{"formula": "CuGaOTe", "sg": "P3m1", "xc": "PBE+U", "mean atomic volume [A^3/atom]": 19.1}
{"formula": "Sn3SiO8", "sg": "Immm", "case": "+2.25% biaxial strain in the (001) plane, other dimensions held", "xc": "HSE06@PBE", "calculated band-gap energy [eV]": 2.72}
{"formula": "B₄Nb₃V", "sg": "Pm", "xc": "PBEsol", "DOS near EF (about ±0.2 eV) [states/eV per atom]": 0.251}
{"formula": "Bi4SSeTe4", "sg": "C2/m", "xc": "PBE+D3(BJ)", "mean atomic volume [A^3/atom]": 31.2}
{"formula": "B₃Ru₂", "sg": "P6₃/mmc", "xc": "LAK", "DOS near EF (about ±0.2 eV) [states/eV per atom]": 0.181}
{"formula": "BaHf₂O₆Pb", "sg": "P4/mmm", "case": "applied [100]–[001] shear of +3.6%", "xc": "r2SCAN", "electron band mass [m_e]": 0.83}
{"formula": "AlCu₂InO₄", "sg": "P3̄m1", "case": "(0001) biaxial strain, ε = -1.6%", "xc": "MACE-MPA-0+D3(BJ) (machine-learned potential)", "lowest zone-centre optic mode frequency (negative when imaginary) [cm-1]": 49.05}
{"formula": "N₅NbTi₂Zr₂", "sg": "Immm", "case": "(100) biaxial strain, ε∥ = +3%, ε⊥ = 0", "xc": "LAK", "DOS near EF (about ±0.2 eV) [states/eV per atom]": 0.411}